Within DFT-LDA, layered hexagonal (held flat) AlN with O on 6.25% of anion sites and compensating vacancies on 2.08% of cation sites (clamped to the wurtzite phase's (0001) plane at +2% biaxial strain, Al47N45O3 cell) (remark: not checked against measurements) is found to have a lattice parameter a of 3.151 angstrom and a cell parameter c of 4.241 angstrom.